First-principles data

formula, symmetry, theory, result
orthorhombic Fe4Zr3Si4, "Immm, no. 71", DFT (r2SCAN), mean atoms-in-molecules (AIM) basin volume for Zr 13.7 Å3; mean atoms-in-molecules (AIM) basin volume for Fe 13.0 Å3; mean atoms-in-molecules (AIM) basin volume for Si 17.3 Å3
monoclinic YbI3O9, "P21/c, no. 14", DFT (r2SCAN), mean atoms-in-molecules (AIM) basin volume for Yb 12.2 Å3; mean atoms-in-molecules (AIM) basin volume for I 16.6 Å3; mean atoms-in-molecules (AIM) basin volume for O 15.3 Å3
C8H14O8, P-1, r2SCAN+rVV10, mean atoms-in-molecules (AIM) basin volume for C 6.7 Å3; mean atoms-in-molecules (AIM) basin volume for H 4.8 Å3; mean atoms-in-molecules (AIM) basin volume for O 15.8 Å3
rhombohedral Tl2HgS, "R3m, no. 160", r2SCAN+rVV10, mean atoms-in-molecules (AIM) basin volume for Hg 34.8 Å3; mean atoms-in-molecules (AIM) basin volume for Tl 28.8 Å3; mean atoms-in-molecules (AIM) basin volume for S 26.3 Å3
rhombohedral PtPdTe3, "R-3m, no. 166", r2SCAN+rVV10, mean atoms-in-molecules (AIM) basin volume for Pd 17.8 Å3; mean atoms-in-molecules (AIM) basin volume for Pt 21.0 Å3; mean atoms-in-molecules (AIM) basin volume for Te 26.7 Å3
hexagonal Al6Pd4Sr, "P-6m2, no. 187", DFT (r2SCAN), mean atoms-in-molecules (AIM) basin volume for Sr 17.9 Å3; mean atoms-in-molecules (AIM) basin volume for Pd 28.6 Å3; mean atoms-in-molecules (AIM) basin volume for Al 9.5 Å3
monoclinic CdCuIrH6, "C2, no. 5", DFT (r2SCAN), mean atoms-in-molecules (AIM) basin volume for Ir 18.0 Å3; mean atoms-in-molecules (AIM) basin volume for Cu 13.2 Å3; mean atoms-in-molecules (AIM) basin volume for Cd 20.6 Å3; mean atoms-in-molecules (AIM) basin volume for H 6.5 Å3
AgCuO2, C2, r2SCAN+U, mean atoms-in-molecules (AIM) basin volume for Ag 16.5 Å3; mean atoms-in-molecules (AIM) basin volume for Cu 10.8 Å3; mean atoms-in-molecules (AIM) basin volume for O 11.4 Å3
cubic PtRuScY, "F-43m, no. 216", DFT (r2SCAN), mean atoms-in-molecules (AIM) basin volume for Y 13.4 Å3; mean atoms-in-molecules (AIM) basin volume for Sc 10.6 Å3; mean atoms-in-molecules (AIM) basin volume for Ru 23.7 Å3; mean atoms-in-molecules (AIM) basin volume for Pt 26.5 Å3
alpha-rubidium azide, "I4/mcm, no. 140", DFT (r2SCAN), mean atoms-in-molecules (AIM) basin volume for Rb 26.5 Å3; mean atoms-in-molecules (AIM) basin volume for N 16.0 Å3
monoclinic Cu2RbF7, "C2/c, no. 15", DFT (r2SCAN), mean atoms-in-molecules (AIM) basin volume for Rb 24.8 Å3; mean atoms-in-molecules (AIM) basin volume for Cu 8.1 Å3; mean atoms-in-molecules (AIM) basin volume for F 14.4 Å3
orthorhombic GaAuCa, "Imm2, no. 44", DFT (r2SCAN), mean atoms-in-molecules (AIM) basin volume for Ca 13.8 Å3; mean atoms-in-molecules (AIM) basin volume for Au 29.5 Å3; mean atoms-in-molecules (AIM) basin volume for Ga 20.7 Å3
monoclinic Mo3U2Ge4, "P21/c, no. 14", DFT (r2SCAN), mean atoms-in-molecules (AIM) basin volume for U 20.3 Å3; mean atoms-in-molecules (AIM) basin volume for Mo 16.8 Å3; mean atoms-in-molecules (AIM) basin volume for Ge 17.7 Å3
orthorhombic Al2Sc2Y, "Cmcm, no. 63", DFT (r2SCAN), mean atoms-in-molecules (AIM) basin volume for Y 18.1 Å3; mean atoms-in-molecules (AIM) basin volume for Sc 15.3 Å3; mean atoms-in-molecules (AIM) basin volume for Al 29.6 Å3
orthorhombic Lu(HSeO3)(SeO3)·2H2O, "P212121, no. 19", r2SCAN+rVV10, mean atoms-in-molecules (AIM) basin volume for Lu 11.3 Å3; mean atoms-in-molecules (AIM) basin volume for H 1.7 Å3; mean atoms-in-molecules (AIM) basin volume for Se 15.9 Å3; mean atoms-in-molecules (AIM) basin volume for O 15.3 Å3
monoclinic CrPSe2S2, "C2/m, no. 12", r2SCAN+rVV10, mean atoms-in-molecules (AIM) basin volume for Cr 10.2 Å3; mean atoms-in-molecules (AIM) basin volume for P 12.7 Å3; mean atoms-in-molecules (AIM) basin volume for Se 30.0 Å3; mean atoms-in-molecules (AIM) basin volume for S 24.2 Å3
orthorhombic Pt2IrMg3, "Cmmm, no. 65", DFT (r2SCAN), mean atoms-in-molecules (AIM) basin volume for Mg 4.9 Å3; mean atoms-in-molecules (AIM) basin volume for Ir 25.5 Å3; mean atoms-in-molecules (AIM) basin volume for Pt 25.2 Å3
rhombohedral Mg2Ba2RbF9, "R3m, no. 160", DFT (r2SCAN), mean atoms-in-molecules (AIM) basin volume for Rb 21.6 Å3; mean atoms-in-molecules (AIM) basin volume for Ba 22.5 Å3; mean atoms-in-molecules (AIM) basin volume for Mg 4.5 Å3; mean atoms-in-molecules (AIM) basin volume for F 13.9 Å3
monoclinic AlSb2S4Cl, "C2/m, no. 12", r2SCAN+rVV10, mean atoms-in-molecules (AIM) basin volume for Al 4.8 Å3; mean atoms-in-molecules (AIM) basin volume for Sb 22.0 Å3; mean atoms-in-molecules (AIM) basin volume for S 25.4 Å3; mean atoms-in-molecules (AIM) basin volume for Cl 30.0 Å3
orthorhombic magnesium aluminate, "Imma, no. 74", DFT (r2SCAN), mean atoms-in-molecules (AIM) basin volume for Mg 4.2 Å3; mean atoms-in-molecules (AIM) basin volume for Al 3.5 Å3; mean atoms-in-molecules (AIM) basin volume for O 13.5 Å3
ZnC, P63/mmc, r2SCAN+rVV10, mean atoms-in-molecules (AIM) basin volume for Zn 17.0 Å3; mean atoms-in-molecules (AIM) basin volume for C 9.3 Å3
monoclinic Zn2PtTi, "P21/m, no. 11", DFT (r2SCAN), mean atoms-in-molecules (AIM) basin volume for Ti 10.0 Å3; mean atoms-in-molecules (AIM) basin volume for Pt 22.3 Å3; mean atoms-in-molecules (AIM) basin volume for Zn 13.4 Å3
monoclinic TaEu2CaO6, "P21/c, no. 14", DFT (r2SCAN), mean atoms-in-molecules (AIM) basin volume for Ca 11.1 Å3; mean atoms-in-molecules (AIM) basin volume for Eu 16.5 Å3; mean atoms-in-molecules (AIM) basin volume for Ta 8.9 Å3; mean atoms-in-molecules (AIM) basin volume for O 13.9 Å3
tetragonal Al2Ba2KF11, "I4/mmm, no. 139", DFT (r2SCAN), mean atoms-in-molecules (AIM) basin volume for K 22.3 Å3; mean atoms-in-molecules (AIM) basin volume for Ba 22.1 Å3; mean atoms-in-molecules (AIM) basin volume for Al 3.0 Å3; mean atoms-in-molecules (AIM) basin volume for F 14.9 Å3